| Crystal | Symmetry | Case | Functional | Remark | Result | measured |
|---|---|---|---|---|---|---|
| gamma-CuTi-type TiAg | - | Mn substitutional on Ti (Mn_Ti), substitution level 1/16 | HSE06 hybrid DFT | - | spin polarization near the Fermi level 8.34 %; net spin magnetic moment per cell 4.89 μB; maximum site-projected spin moment 4.327 μB | - |
| α-nickel molybdate | - | Fe substitutional on Ni (Fe_Ni) (site 2 of 2), substitution level 1/4 | r2SCAN meta-GGA | - | calculated widest DOS gap near the Fermi level EF 1.390 eV; calculated HOMO-LUMO gap 0.290 eV | undoped NiMoO4 (C2/m): optical gap = 2.81 eV (powder, UV-Vis diffuse reflectance) |
| inverse spinel nickel ferrite | #74 | Co substitutional on Ni (Co_Ni), substitution level 1/4 | r2SCAN+rVV10 | - | net spin magnetic moment per cell 45 μB; maximum site-projected spin moment 4.000 μB | - |
| AgCu3 | - | thin film exposing the (110) face, approximately 8 Å thick, {100} in cubic notation, with rhodium replacing the outermost silver | HSE03 | - | work function Φ 4.54 eV | - |
| Ti2TaFe (110) surface | #123 | film thickness 8.4 Å | DFT (PBEsol) | - | work function Φ 4.35 eV | - |
| pyrochlore calcium pyroniobate | - | Mo substitutional on Nb (Mo_Nb), substitution level 1/8 | r2SCAN meta-GGA | - | ΔE_sub 3.35 eV | - |
| TaTi2SnSe8 | P3m1 | neutral Se vacancy (site 2 of 8), 36-atom cell | rVV10 | - | density of states N(E) averaged over approximately EF ± 0.4 eV 0.449 states/eV per atom | - |
| Mg4AlSn | #123 | Hg substitutional on Al (Hg_Al), substitution level 1/4 | DFT-LDA | doubtful: it includes the strain energy of another functional's geometry | ΔE_sub -1.11 eV | - |
| Ba3As (11-20) surface | #166 | film thickness 9.2 Å | MS-PBEl | doubtful: it includes the strain energy of another functional's geometry | E_surf 0.38 J/m2 | - |
| InGaAl10N10As2 | #1 | - | DFT (PBEsol) | - | cell volume per atom 12.5 Å³ per atom | - |
| BiTeS (010) surface | #12 | film thickness 8.5 Å | PET-OMAD-S (machine-learned potential) | - | E_surf 0.33 J/m2 | - |
| Au2PdSn (100) surface | #119 | film thickness 8.2 Å | DFT (PBEsol) | - | work function Φ 4.78 eV | - |